Computed values

Within PBEsol, Sr substituting for La in LaScGa2 (P4/mmm) (1 in 8) is found to have a substitution energy of 0.62 eV.
Germanium at the tin position in Ag7Sn (Fm-3m) (1 in every 4 substituted) was studied in r²SCAN, where its substitution energy equals 0.46 eV.
Zinc at the magnesium position in Li2CaMgCl6 (R3) (1 in every 4 substituted) was studied in PBEsol+D3(BJ) (remark: doubtful: it includes the strain energy of another functional's geometry), where its substitution energy equals 2.58 eV.
Within r2SCAN+rVV10, lead at the indium position in CrPt6In (P4/mmm) (1 in every 4 substituted) (remark: doubtful: it includes the strain energy of another functional's geometry) is found to have a substitution energy of 1.42 eV.
Tungsten at the tantalum position in La2TaIr3Si4 (P-4m2) (1 in every 4 substituted) was studied in HSE06, where its substitution energy equals 1.04 eV.
Co substituting for Nb in Nb3Al2C (P4132) (1 in 12) was studied in HSE06 (remark: doubtful: it includes the strain energy of another functional's geometry), where its substitution energy equals 2.56 eV.
P substituting for N in Hf2InN (R-3m) (1 in 7) was studied in HSE06, where its substitution energy equals 1.77 eV.
Within MACE-MPA-0 (machine-learned potential), Nb substituting for Hf in HfNiP (Pnma) (1 in 8) is found to have a substitution energy of 0.76 eV.
Silicon at the arsenic position (next to 4 In) in In5Ga2P5As2 (Imm2) (1 in every 4 substituted) was studied in r2SCAN-L (remark: doubtful: it includes the strain energy of another functional's geometry), where its substitution energy equals 1.55 eV.
Within r2SCAN+SOC, tin at the bismuth position in AuBiOS (Cmme) (1 in every 8 substituted) (remark: doubtful: it includes the strain energy of another functional's geometry) is found to have a substitution energy of -0.22 eV.
Within r2SCAN+D3(BJ)-ATM, V substituting for Re in SrReO3 (C2/m) (1 in 6) is found to have a substitution energy of -1.62 eV.
Yttrium at the scandium position in ScCuIn (P6_3/mmc) (1 in every 12 substituted) was studied in PET-MAD-S 1.6 (machine-learned potential), where its substitution energy equals -0.07 eV.
Antimony at the germanium position in half-Heusler ZrNiGe (1 in every 8 substituted) was studied in PET-MAD-S 1.6 (machine-learned potential), where its substitution energy equals 0.04 eV.
N substituting for Se (site 2 of 4) in CdZn5S2Se4 (P1) (1 in 8) was studied in SevenNet-0+D3(BJ) (machine-learned potential), where its substitution energy equals 2.08 eV.
Sulfur at the oxygen position in RaBiO2I (C2/c) (1 in every 12 substituted) was studied in r²SCAN, where its substitution energy equals 2.48 eV.
Within LDA, silicon at the indium position (site 3 of 3) in In3Ga5P2As6 (P1) (1 in every 6 substituted) (remark: doubtful: it includes the strain energy of another functional's geometry) is found to have a substitution energy of 0.70 eV.